Simulation summary

Crystal & Symmetry & Functional & Remark & Result \\
\hline
NiRhO3 & R-3 & r2SCAN meta-GGA & - & maximum local magnetic moment 1.28 μ_B; volume magnetization μ0M 0.24 T; abs((N_↑ − N_↓)/(N_↑ + N_↓)) at EF 100 %; E(lowest non-FM order) − E(FM) 66 meV per magnetic atom \\
FeTi4Ge2TaO16 & C2/m & r²SCAN+U & - & maximum local magnetic moment 4.01 μ_B; volume magnetization μ0M 0.00 T; E(lowest non-FM order) − E(FM) -3 meV per magnetic atom \\
Cu3O4 & P2_1/c & r²SCAN+U & - & maximum local magnetic moment 0.60 μ_B; volume magnetization μ0M 0.00 T \\
MoZn3Ga3 & R3 & r2SCAN meta-GGA & the magnetic order is undecided & maximum local magnetic moment 0.06 μ_B; volume magnetization μ0M 0.01 T; abs((N_↑ − N_↓)/(N_↑ + N_↓)) at EF 16 %; E(lowest non-FM order) − E(FM) 0.2 meV per magnetic atom \\